* polar Pca2₁ phase of ZrO2 with 6.25 cat.% Y and compensating vacancies on 1.56% of O sites, biaxially strained (+2%) (001) film, single Zr30Y2O63 SQS, coherent polarization reversal by exchange of the polar and nonpolar spacer layers: HSE06 on r2SCAN+rVV10 geometries (remark: not checked against measurements; the path passes a structure below both polar states; the band's highest image may be no saddle; may be too low, as this method's own top may lie elsewhere) switching barrier E_b 4.2 meV per formula unit
* polar orthorhombic (Pca21) ZrO2 with Al on 6.25% of the cation sites and compensating vacancies on 1.56% of the O sites, (111) film at -1% biaxial strain, one quasi-random Zr30Al2O63 cell, uniform polarization reversal with oxygen crossing the cation planes, through Pbcm: DFT-PBEsol (remark: not checked against measurements; the polar phase is strongly distorted) switching barrier E_b 120.8 meV per formula unit, total energy change on polarization reversal with the dopant configuration frozen 11.2 meV per formula unit, spontaneous polarization P_s (half the switched charge along c) 72.9 μC/cm2
* polar o-HfO2 with 6.25% of the cations replaced by Ti, (001)-oriented film at -1% epitaxial strain, biaxial, one Hf30Ti2O64 special quasirandom structure, uniform switching through the t-phase: DFT-r2SCAN (remark: not checked against measurements) switching barrier E_b 87.4 meV per formula unit, total energy change on polarization reversal with the dopant configuration frozen 2.1 meV per formula unit, spontaneous polarization P_s (half the switched charge along c) 55.6 μC/cm2
* wurtzite ZnO with uncompensated vacancies on 2.08% of the O sites, stress-free, Zn48O47 cell, uniform polarization reversal through the layered hexagonal structure: HSE06 on r2SCAN+rVV10 geometries (remark: not checked against measurements) switching barrier E_b 131.9 meV per formula unit
* polar o-HfO2 with 12.5% of the cations replaced by Te, cell relaxed to zero stress, single Hf28Te4O64 SQS, lowest-energy polarization inversion path found with no imposed uniformity, 32 f.u.: DFT-r2SCAN (remark: not checked against measurements) switching barrier E_b 60.8 meV per formula unit
* polar orthorhombic (Pca21) Hf0.5Zr0.5O2 with Gd on 12.5% of the cation sites and Nb on 12.5% of the cation sites, stress-free, one quasi-random Hf12Zr12Gd4Nb4O64 cell, lowest unconstrained path found for polarization reversal in 32 formula units: DFT-PBEsol (remark: not checked against measurements) switching barrier E_b 16.5 meV per formula unit
* polar orthorhombic (Pca21) ZrO2 with Y on 6.25% of the cation sites, Ti on 3.12% of the cation sites and compensating vacancies on 1.56% of the O sites, stress-free, one quasi-random Zr29Y2TiO63 cell, uniform polarization reversal with oxygen crossing the cation planes, through Pbcm: DFT-r2SCAN (remark: not checked against measurements) switching barrier E_b 132.6 meV per formula unit, total energy change on polarization reversal with the dopant configuration frozen 5.2 meV per formula unit, spontaneous polarization P_s (half the switched charge along c) 68.5 μC/cm2
* w-GaN:In with In at 33.3% of cation sites, σ = 0, Ga32In16N48 SQS (one configuration), homogeneous P reversal, wurtzite → h-BN-like → inverted wurtzite: r2SCAN+rVV10 (remark: not checked against measurements) switching barrier E_b 419.7 meV per formula unit, total energy change on polarization reversal with the dopant configuration frozen 0.2 meV per formula unit, spontaneous polarization P_s (half the switched charge along c) 124.0 μC/cm2
* Li-Nb co-doped wurtzite GaN with 8.33% Li and 8.33% Nb on the cation sites, cell relaxed to zero stress, single Ga40Li4Nb4N48 SQS, lowest-energy polarization inversion path found with no imposed uniformity, 48 f.u.: r2SCAN+rVV10 (remark: not checked against measurements) switching barrier E_b 87.7 meV per formula unit
* w-Al0.75Sc0.25N:Ga with Ga at 50% of cation sites, cell relaxed to zero stress, single Ga24Sc12Al12N48 SQS, lowest-energy polarization inversion path found with no imposed uniformity, 48 f.u.: r2SCAN+rVV10 (remark: not checked against measurements) switching barrier E_b 90.2 meV per formula unit
* polar orthorhombic (Pca21) HfO2 with Se on 6.25% of the anion sites, zero stress, Hf32O60Se4 supercell, lowest-energy unconstrained polarization switching path found for 32 formula units: HSE06 on r2SCAN+rVV10 geometries (remark: not checked against measurements; the path passes a structure below both polar states) switching barrier E_b 7.6 meV per formula unit
* polar Pca2₁ phase of Hf0.5Zr0.5O2 with 6.25 cat.% Al and compensating vacancies on 1.56% of O sites, (001)-oriented film at -1% epitaxial strain, biaxial, one Hf15Zr15Al2O63 special quasirandom structure, uniform switching through the t-phase: HSE06 on r2SCAN+rVV10 geometries (remark: not checked against measurements; the tetragonal structure is distorted) switching barrier E_b 51.9 meV per formula unit
* Ca-Hf co-doped wurtzite GaN with 4.17% Ca and 4.17% Hf on the cation sites, cell relaxed to zero stress, single Ga44Ca2Hf2N48 SQS, lowest-energy polarization inversion path found with no imposed uniformity, 48 f.u.: DFT (LDA) (remark: not checked against measurements) switching barrier E_b 108.2 meV per formula unit
* polar orthorhombic (Pca21) HfO2 with Zr on 50% of the cation sites, with the dopants filling adjacent cation planes in turn, normal to the polar phase's b axis, stress-free, Hf16Zr16O64 cell, uniform polarization reversal with oxygen crossing the cation planes, through Pbcm: DFT (LDA) (remark: not checked against measurements) switching barrier E_b 149.3 meV per formula unit, total energy change on polarization reversal with the dopant configuration frozen 0.0 meV per formula unit, spontaneous polarization P_s (half the switched charge along c) 66.9 μC/cm2
* polar o-HfO2 with 18.8% of the cations replaced by Ce, cell relaxed to zero stress, single Hf26Ce6O64 SQS, lowest-energy polarization inversion path found with no imposed uniformity, 32 f.u.: r2SCAN+rVV10 (remark: not checked against measurements; the saddle is unconfirmed) switching barrier E_b 25.7 meV per formula unit
* polar o-phase of HfO2 (Pca2₁), coherent (nucleation-free) switching with polar-spacer role reversal, (011) film, -1% biaxial strain: DFT-r2SCAN (remark: not checked against measurements) switching barrier E_b 82.0 meV per formula unit, spontaneous polarization P_s (half the switched charge along c) 54.5 μC/cm2
* polar o-Hf0.5Zr0.5O2 with 6.25% of the cations replaced by Ti, (001) film biaxially strained by +3%, one Hf15Zr15Ti2O64 SQS, P reversal in 32 f.u., lowest path found, path unconstrained: HSE06 on r2SCAN+rVV10 geometries (remark: not checked against measurements; the path passes a structure below both polar states; its saddle is one of uniform reversal) switching barrier E_b 1.1 meV per formula unit
* wurtzite AlN alloyed with Hf at 8.33% of the metal sites and C at 8.33% of the non-metal sites, σ = 0, Al44Hf4C4N44 SQS (one configuration), homogeneous P reversal, wurtzite → h-BN-like → inverted wurtzite: DFT (LDA) (remark: not checked against measurements) switching barrier E_b 157.4 meV per formula unit, total energy change on polarization reversal with the dopant configuration frozen 18.4 meV per formula unit, spontaneous polarization P_s (half the switched charge along c) 124.1 μC/cm2
* wurtzite Al0.75Sc0.25N with Zr on 6.25% of the cation sites and compensating vacancies on 2.08% of the cation sites, stress-free, one quasi-random Al32Sc12Zr3N48 cell, lowest unconstrained path found for polarization reversal in 48 formula units: r2SCAN+rVV10 (remark: not checked against measurements) switching barrier E_b 53.1 meV per formula unit
* ZrO2:(Al,Ta) in the polar Pca2₁ phase, on 12.5% and 12.5% of cation sites respectively, cell relaxed to zero stress, single Zr24Al4Ta4O64 SQS, lowest-energy polarization inversion path found with no imposed uniformity, 32 f.u.: r2SCAN+rVV10 (remark: not checked against measurements) switching barrier E_b 3.5 meV per formula unit
* wurtzite GaN with Sc on 25% of the cation sites, (0001) film at 0% biaxial strain, one quasi-random Ga36Sc12N48 cell, uniform polarization reversal through the layered hexagonal structure: DFT-PBEsol (remark: not checked against measurements) switching barrier E_b 362.9 meV per formula unit, total energy change on polarization reversal with the dopant configuration frozen 1.7 meV per formula unit
* B4-type AlN with 50% of its cation sites occupied by Sc, columnar dopant ordering along the c axis, zero stress, Al24Sc24N48 supercell, lowest-energy unconstrained polarization switching path found for 48 formula units: HSE06 on r2SCAN+rVV10 geometries (remark: not checked against measurements) switching barrier E_b 31.1 meV per formula unit
* polar orthorhombic (Pca21) ZrO2 with Ti on 6.25% of the cation sites, (111) film at -2% biaxial strain, one quasi-random Zr30Ti2O64 cell, uniform polarization reversal with the polar and spacer layers swapping roles: r2SCAN+rVV10 (remark: not checked against measurements) switching barrier E_b 32.9 meV per formula unit, total energy change on polarization reversal with the dopant configuration frozen 0.0 meV per formula unit, spontaneous polarization P_s (half the switched charge along c) 59.0 μC/cm2, out-of-plane spontaneous polarization 35.2 μC/cm2
* polar orthorhombic (Pca21) Hf0.5Zr0.5O2 with Cd on 9.38% of the cation sites and compensating vacancies on 4.69% of the O sites, stress-free, one quasi-random Zr15Hf14Cd3O61 cell, lowest unconstrained path found for polarization reversal in 32 formula units: HSE06 on r2SCAN+rVV10 geometries (remark: not checked against measurements; the polar phase is strongly distorted; a more distorted form of the stress-free polar phase is lower; the saddle is unconfirmed) switching barrier E_b 77.4 meV per formula unit